Computed values

Formula	Symmetry	Theory	V/N [Å³/atom]
ordered PdSe₀.₅S₀.₅	P4̄m2	DFT-r2SCAN	20
NiGeSb	Pbca	DFT-r2SCAN	18